Computed values

Task: estimate the DFT-r2SCAN result for a Ga atom (with a share of the trapped electrons; neighbours O at 1.91, 1.93 and 2.10 Å; nearest metal Ga at 2.48 Å; 3.69 Å from the defect) at interstitial H (charge -1; as a hydroxyl; nearest metals Ga at 2.4 Å, Ga at 2.7 Å, Ga at 3.6 Å, Ga at 3.7 Å and Ga at 3.7 Å) in amorphous Ga2O3 (remark: a learned potential made the glass; metals trap two of the electrons, and in HSE06 such forms are almost never as stable as charge +1).
Answer: gain ΔNs in sphere-integrated s-state occupation, referenced to the same atom in the defect-free system 0.18

Q: What does PBEsol ΔSCF on r²SCAN+rVV10 geometries give for a C atom (in C9H21HfO3; bonded to 3 H and C; one of 6 alike) of the adsorbed product of the step O-H* + Hf(OiPr)4 → O-Hf(OiPr)3* + iPrOH on α-cristobalite SiO2(101) with 4.9 single silanols per nm² (coverage 0.61 per nm²) (remark: its lab check passed, but had no case like this; the product may have lower forms)?
A: The C 1s core-electron binding energy (CEBE) from the adsorbate-free substrate's vacuum level on a scale anchored to one measured line is 290.24 eV.

Task: estimate the DFT (LDA) result for Er-doped monoclinic HfO2 (P21/c) with Er on 6.25% of cation sites and charge-compensating vacancies on 1.56% of O sites (εxx = εyy = -2% referred to the polar phase's (001) plane, this phase's own lowest-energy orientation, one SQS realization, Hf30Er2O63) (remark: not checked against measurements).
Answer: smallest pseudocubic lattice constant 4.891 angstrom, middle pseudocubic lattice parameter 5.089 angstrom and longest pseudocubic lattice parameter 5.319 angstrom

Task: estimate the r²SCAN ΔSCF on r²SCAN+rVV10 geometries result for a Cl atom (in Cl4W; bonded to W; one of 4 alike) of the adsorbed product of the step N-H* + WCl5 → N-WCl4* + HCl on β-Si3N4(0001) with 6.0 NH2 and 6.0 NH per nm² (coverage 0.67 per nm²) (remark: its lab check passed, but had no case like this; the product may have lower forms).
Answer: Cl 2p3/2 core-electron binding energy (CEBE) from the adsorbate-free substrate's vacuum level on a scale anchored to one measured line 202.00 eV